Calculations on Cd on Si's site in diamond cubic Si in Fd-3m (charge 0, spin 1, about C3v symmetry, nucleus: Cd with 4 Si at 2.47 to 2.58 Å, part of the defect, 2.57 Å from the atom with the most spin) with DD-PBE0 on HSE06 geometries (remark: the ground state is unsure; the isotropic part lacks core polarization) yield a ¹¹¹Cd isotropic hyperfine coupling constant of 114 MHz and an axial part (A∥ − a_iso)/2 of the cadmium-111 hyperfine interaction of 32.3 MHz.